Calculated properties

At the r²SCAN level, Ho5Pt2Te2 [Cmcm] (temperature: 300) shows a 4ph share of heat-carrying phonon scattering at T = 300 K in r2SCAN of 13 % and a phonon mean free path at 50% cumulative lattice thermal conductivity at 300 K (BTE, r2SCAN) of 2.2 nm.